## trigonal ordered CaHg<sub>3</sub>S<sub>2.5</sub>Se<sub>1.5</sub> (P3m1, No. 156)
PET-OMat-S+D3(BJ) (machine-learned potential) results
volume: 28.3 Å³/atom

## rhombohedral MnGe<sub>3</sub>S<sub>2</sub>Te<sub>2</sub> (R-3m, No. 166)
MACE-MPA-0 (machine-learned potential) results
volume: 22.9 Å³/atom

## Cs2MnF5 (P4/mmm)
B1WC results
remark: not the ground state
magnetic moment: 0.50 μB/atom

## MgIrRhAl (F-43m), +2% biaxial strain in the (001) plane
SCAN results
density of states within about 0.2 eV of the Fermi level: 0.248 states/eV per atom
mean Fermi velocity: 10.01 10⁵ m/s
energy relative to the unstrained cell: 12.91 meV/atom
mean in-plane stress, positive in tension: 7.673 GPa